DFT results

formula, symmetry, method, result, experimental value
LaPt2Si2, P4/nmm, r2SCAN, density ρ 10.62 g/cm³; signed distance to the hull of all other phases (positive above) -83 meV atom⁻¹; cohesive energy 6.11 eV/atom; density of states at the Fermi level 0.49 per eV per atom, -
Ga2AlTe3, C2/m, r2SCAN+D4, density ρ 4.88 g/cm³; signed distance to the hull of all other phases (positive above) 0 meV atom⁻¹, -
TiBi2H, R3m, r2SCAN, density ρ 9.16 g/cm³; signed distance to the hull of all other phases (positive above) 82 meV atom⁻¹; cohesive energy 3.08 eV/atom; density of states at the Fermi level 0.46 per eV per atom, -
Er2ZnGe3, Fmmm, r2SCAN, density ρ 8.55 g/cm³; signed distance to the hull of all other phases (positive above) 115 meV atom⁻¹; density of states at the Fermi level 0.30 per eV per atom, -
Pt2MnAl, I4/mmm, r2SCAN, density ρ 13.37 g/cm³; signed distance to the hull of all other phases (positive above) 54 meV atom⁻¹; cohesive energy 5.42 eV/atom; density of states at the Fermi level 0.26 per eV per atom, -
LaPtGa3, I-4m2, r2SCAN, density ρ 9.19 g/cm³; signed distance to the hull of all other phases (positive above) 92 meV atom⁻¹; cohesive energy 4.46 eV/atom; density of states at the Fermi level 0.40 per eV per atom, -
HgZn2Te3, Imm2, r2SCAN+rVV10, density ρ 6.57 g/cm³; signed distance to the hull of all other phases (positive above) 5 meV atom⁻¹; cohesive energy 2.34 eV/atom, -
CeIr2P2, P4/nmm, r2SCAN, density ρ 11.78 g/cm³; signed distance to the hull of all other phases (positive above) 12 meV atom⁻¹; cohesive energy 6.14 eV/atom; density of states at the Fermi level 0.52 per eV per atom, -
dihafnium selenide, Pnnm, r2SCAN+rVV10, density ρ 12.51 g/cm³; signed distance to the hull of all other phases (positive above) 70 meV atom⁻¹; cohesive energy 6.24 eV/atom; density of states at the Fermi level 0.47 per eV per atom, -
LiLuO2, I41/amd, r2SCAN, density ρ 7.50 g/cm³; signed distance to the hull of all other phases (positive above) 7 meV atom⁻¹; cohesive energy 6.07 eV/atom, -
RbLiZnO2, I-4m2, r2SCAN+rVV10, density ρ 4.58 g/cm³; signed distance to the hull of all other phases (positive above) 5 meV atom⁻¹; cohesive energy 3.67 eV/atom, -
CaGeTe2, Pm, r2SCAN, density ρ 4.89 g/cm³; signed distance to the hull of all other phases (positive above) 46 meV atom⁻¹; cohesive energy 3.58 eV/atom, -
strontium hexaluminate, P63mc, r2SCAN, density ρ 4.02 g/cm³; signed distance to the hull of all other phases (positive above) -5 meV atom⁻¹; cohesive energy 6.41 eV/atom, -
Ta2Au, P42/mnm, r2SCAN, density ρ 17.64 g/cm³; signed distance to the hull of all other phases (positive above) 71 meV atom⁻¹; cohesive energy 6.52 eV/atom; density of states at the Fermi level 0.79 per eV per atom, -
CaVO2, R-3m, r2SCAN+U, density ρ 4.40 g/cm³; signed distance to the hull of all other phases (positive above) 26 meV atom⁻¹, -
Ba2Sb, Fm-3m, r2SCAN+rVV10, density ρ 4.78 g/cm³; cohesive energy 3.49 eV/atom; density of states at the Fermi level 0.601 per eV per atom, "Ba2Sb (La2Sb type, I4/mmm): density 5.23 g/cm³ (X-ray diffraction)"
Na2ZrTeO6, P21/c, r2SCAN, density ρ 5.06 g/cm³; signed distance to the hull of all other phases (positive above) -36 meV atom⁻¹; cohesive energy 4.96 eV/atom, -
La3HfPd12, P4/mmm, r2SCAN, density ρ 10.90 g/cm³; signed distance to the hull of all other phases (positive above) 6 meV atom⁻¹; cohesive energy 5.04 eV/atom; density of states at the Fermi level 0.21 per eV per atom, -
cubic gallium antimonide, -, r2SCAN, density ρ 5.51 g/cm³; signed distance to the hull of all other phases (positive above) -232 meV atom⁻¹; cohesive energy 2.92 eV/atom, "density 5.614 g/cm³ (zincblende), cohesive energy 584 kJ/mol (zincblende, heat of atomization at 298 K, from thermochemical data)"
MnFeSi2, P21, r2SCAN, density ρ 6.10 g/cm³; signed distance to the hull of all other phases (positive above) 40 meV atom⁻¹; cohesive energy 4.60 eV/atom, -
LiBe2GaSe4, I-42m, r2SCAN+rVV10, density ρ 4.35 g/cm³; signed distance to the hull of all other phases (positive above) 38 meV atom⁻¹; cohesive energy 3.86 eV/atom, -
ZrNi4As2, P42/mnm, r2SCAN, density ρ 8.59 g/cm³; signed distance to the hull of all other phases (positive above) -14 meV atom⁻¹; cohesive energy 4.85 eV/atom; density of states at the Fermi level 0.72 per eV per atom, -
Fe2Co3Ge, P-3m1, r2SCAN, density ρ 8.64 g/cm³; signed distance to the hull of all other phases (positive above) 2 meV atom⁻¹; cohesive energy 4.77 eV/atom; density of states at the Fermi level 0.21 per eV per atom, -
Cr2B3, Cmcm, r2SCAN, density ρ 5.69 g/cm³; signed distance to the hull of all other phases (positive above) 12 meV atom⁻¹; cohesive energy 5.48 eV/atom; density of states at the Fermi level 0.44 per eV per atom, density 5.6 g/cm³ (orthorhombic)